{"formula": "a-InGaZnO4 at a low density of 5.24 g/cm³", "case": "O atom (neighbours Ga at 1.84 Å (which has 4 O), In at 2.11 Å (5 O), In at 2.12 Å (4 O); 2.98 Å from the defect) at an O vacancy (charge +2; the missing O was bonded to 2 In and 2 Zn; nearest metals Zn at 2.3 Å, In at 2.5 Å, Zn at 3.1 Å, Ga at 3.3 Å and In at 3.3 Å), 1 eV line broadening, absolute energy scale set by the measured peak of ZnO", "xc": "LAK with a full core hole on r2SCAN geometries", "remark": "such values missed their lab check; a learned potential made the glass", "onset of the O K-edge absorption (where the cross-section reaches 0.25 Mb) [eV]": 531.65, "centroid of the O K-edge absorption (over 528 to 548 eV) [eV]": 538.04, "peak energy of the O K-edge absorption (1st of 3 peaks) [eV]": 533.0, "peak energy of the O K-edge absorption (2nd of 3 peaks) [eV]": 535.5, "peak energy of the O K-edge absorption (3rd of 3 peaks) [eV]": 541.1}